First-principles data

rVV10 run on NbWSSe3 [P3m1], at 2 GPa finished: density of electronic states g(E) within roughly 0.2 eV on either side of the Fermi level = 0.487 states/eV per atom
DFT-PBEsol run on hexagonal AuCuGa2O4 [P-6m2] finished: B0 = 172 GPa
DFT (LDA) run on cubic HfZnNiAl [F-43m] finished: cell volume per atom = 14 Å³ per atom
DFT-PBEsol run on rhombohedral Li2AgBiF6 [R3] (remark: without LO-TO splitting) finished: top zone-centre optical mode = 404 1/cm